First-principles data

r²SCAN+U+rVV10 run on monoclinic VHBr4 (space group C2/c) finished: intralayer hole effective mass = 1.6 m_0, effective hole mass for density of states calculations = 4.0 m_0, N_V (300 K) = 2e+20 cm⁻³, E(VB) − E(VB−1) in the spin channel of the valence-band maximum = 0.06 eV, E_VBM − E_VBM(opposite spin) = 0.49 eV
r²SCAN+U+rVV10 run on triclinic Fe7Sb10O18Br8 (space group P-1) finished: intralayer hole effective mass = 33 m_0, effective hole mass for density of states calculations = 13 m_0, N_V (300 K) = 1.2e+21 cm⁻³, E(VB) − E(VB−1) in the spin channel of the valence-band maximum = 0.00 eV, E_VBM − E_VBM(opposite spin) = 0.02 eV